| formula | system | theory | remark | result |
|---|---|---|---|---|
| a-SiO<sub>2</sub> (4.1 OH/nm²) | etch step (*O)3SiF + CF2(g) → (*O)2SiF-CF2-*O (CF2 inserting into the Si-O back bond), at a site with one Si that starts bonded to F at 1.56, O at 1.61, O at 1.62 and O at 1.63 Å, whose 1.61 Å bond breaks, 1.45 nm² cell | HSE06-D3(BJ)//r2SCAN+rVV10 | not checked against measurements; one patch of a glass that a learned potential made; one site of one small amorphous model; the surface is metastable, as it has a lower form | adsorption energy before reaction (negative if bound) -0.37 eV; reaction energy (from the separated reactants to the product) -0.69 eV; reaction energy (from the separated reactants to the product, at the best site found) -1.84 eV |
| (2×1)-reconstructed Si(100) carrying one F on every dimer atom | etch step F2(g) → F (on a further Si) + F (on its neighbour Si and a further Si), with the surface's Si-Si parted (the first reaction of F2 near the Ge-Si back bond of (*Si)2GeF2; once the site has reacted with 1 F2; Ge in place of the reacting Si atom), surface unit cell of 1.18 nm² | HSE06-D3(BJ)//r2SCAN+rVV10 | not checked against measurements | adsorption energy before reaction (negative if bound) -0.02 eV; reaction energy (from the separated reactants to the product) -5.35 eV |
| Cl-covered Si<sub>0.5</sub>Ge<sub>0.5</sub>(100) surface (2×1, 1 Cl on each dimer atom) | etch step (*Ge)2SiCl2 + HCl(g) → (*Ge)SiCl3 + *GeH (HCl breaking the Si-Ge back bond; once the site has reacted with 1 HCl), 1.22 nm² slab cell, reaction at the Si with starting bonds of 2.05 and 2.07 Å to Cl and 2.40 and 2.41 Å to Ge, of which the 2.41 Å one is cleaved | rev-vdW-DF2//r2SCAN+rVV10 | not checked against measurements; includes the strain of a crowded layer; one random arrangement of the alloy | adsorption energy before reaction (negative if bound) -0.16 eV; reaction energy (from the separated reactants to the product, at the best site found) -0.51 eV |
| β-Si3N4(0001) with 6.0 NH2 and 6.0 NH per nm² | reaction N-H* + WF6 → N-WF5* + HF (first ligand exchange), 1.50 nm² cell | RPBE//r2SCAN+rVV10 | not checked against measurements; other bonds change too | adsorption energy before reaction (negative if bound) 0.32 eV; reaction energy (from the separated reactants to the separated products) -0.04 eV; reaction energy (from the separated reactants to the adsorbed products, before desorption) 0.49 eV; desorption energy of the gaseous product -0.53 eV |
| Ge(110), with one H on each top Ge atom | etch step (*Ge)(*GeH)2GeH + HF(g) → (*Ge)(*GeH)2GeF + H2(g) (HF replacing H), 1.36 nm² cell | r2SCAN+rVV10 | not checked against measurements | adsorption energy before reaction (negative if bound) -0.15 eV; reaction energy (from the separated reactants to the separated products) -0.42 eV; reaction energy (from the separated reactants to the adsorbed products, before desorption) -0.46 eV; desorption energy of the gaseous product 0.05 eV |